Simulation summary

With transition-state theory on ωB97M-V//r2SCAN+rVV10, we obtain for WF6 adsorbed on amorphous SiO2 film surface with an areal OH density of 4.1/nm² (simulation cell cross-section 1.45 nm²) (remark: not checked against measurements; one patch of a glass that a learned potential made; the slab has a lower form) a kB T² d ln k_des/dT for molecular desorption at 250 °C of 0.44 eV, a base-10 logarithm of the rate constant for desorption of the intact molecule in s⁻¹ at 150 °C of 10.4, a base-10 logarithm of the rate constant for desorption of the intact molecule in s⁻¹ at 250 °C of 11.5, a base-10 logarithm of the rate constant for desorption of the intact molecule in s⁻¹ at 350 °C of 12.1 and a base-10 logarithm of the rate constant for desorption of the intact molecule in s⁻¹ at 450 °C of 12.6.